Computed values

Task: estimate the HSE06 result for a complex of a Si-on-C antisite and interstitial H (Si_C–H_i) in 4H-carborundum [P63mc] (4H phase, S = 1/2 center at the C h site, net charge 0 e, local symmetry close to Cs) (remark: this charge is never the stable one).
Answer: net spin on all the C atoms 0.23 electrons, net spin on all the H atoms 0.26 electrons and net spin on all the Si atoms 0.52 electrons

Q: What does PBEsol on HSE06 geometries give for C on Si's site next to interstitial F in diamond cubic Si [Fd-3m] (charge 0, spin 1/2, about Cs symmetry) (remark: this charge is never the stable one; probably depends on the cell's size)?
A: The net spin on all the C atoms is 0.03 electrons, the net spin on all the F atoms is 0.01 electrons and the net spin on all the Si atoms is 0.96 electrons.